Computed values

Compound	Case	Functional	Remark	Mean bond distance between the nitrogen atom and its first neighbours [Å]	Displacement of the N atom from its ideal lattice site [Å]	Magnetic moment per dopant atom [μ_B]	Average first-nearest-neighbor (1NN) distance at the host site prior to substitution [Å]
2H-MoTe2 (P63/mmc) with N on 1% of the Te sites (2.6×10²⁰ cm⁻³)	bulk layered crystal, periodic array of neutral dopants, at the undoped r2SCAN+rVV10 lattice, site symmetry 3m	r2SCAN+rVV10	not checked against measurements	1.993	1.01	0.90	2.722